Simulation summary

According to PBEsol, tetragonal IrNdSi3 in No. 107 has a ΔH_f of -0.89 eV per atom.